PBEsol gives CdTe (space group F-43m) (in compression along [100], other stresses relaxed) a true compressive stress at 0.8% compression of 0.19 GPa, a true compressive stress at 2% compression of 0.46 GPa, a true compressive stress at 4% compression of 0.86 GPa, a true compressive stress at 6% compression of 1.20 GPa, a true compressive stress at 8% compression of 1.50 GPa and a true compressive stress at 10% compression of 1.74 GPa.
r2SCAN gives boron arsenide (BAs) (space group No. 216) (under [110] uniaxial compressive stress) a true compressive stress at 0.8% compression of 2.60 GPa, a true compressive stress at 2% compression of 6.81 GPa, a true compressive stress at 4% compression of 14.4 GPa, a true compressive stress at 6% compression of 23.0 GPa, a true compressive stress at 8% compression of 32.5 GPa and a true compressive stress at 10% compression of 43.2 GPa.
r2SCAN predicts that tantalum trialuminide (TaAl₃) (space group No. 139) (D0₂₂, [110] uniaxial compression, all other stress components zero) has a true compressive stress at 12% compression of 65.8 GPa.
PBEsol gives ruthenium (Ru) (space group No. 225) (under [100] uniaxial compressive stress) (remark: past the first instability in r2SCAN) a true compressive stress at 10% compression of 41.7 GPa, a true compressive stress at 12% compression of 47.6 GPa, a true compressive stress at 14% compression of 50.3 GPa, a true compressive stress at 15% compression of 50.4 GPa, a true compressive stress at 15.5% compression of 49.7 GPa and a true compressive stress at 16% compression of 47.7 GPa.
RPBE predicts that zirconium nitride (ZrN) (space group No. 225) (under [110] uniaxial compressive stress) has a true compressive stress at 0.8% compression of 2.63 GPa, a true compressive stress at 2% compression of 6.69 GPa, a true compressive stress at 4% compression of 14.1 GPa, a true compressive stress at 6% compression of 23.0 GPa, a true compressive stress at 8% compression of 32.7 GPa and a true compressive stress at 10% compression of 42.8 GPa.
RPBE predicts that scandium trialuminide (Al₃Sc) (space group No. 221) (Cu3Au-type (L1_2) structure, compressive loading along [110], other stress components fully relaxed) has a true compressive stress at 12% compression of 34.4 GPa, a true compressive stress at 14% compression of 44.1 GPa and a true compressive stress at 16% compression of 55.8 GPa.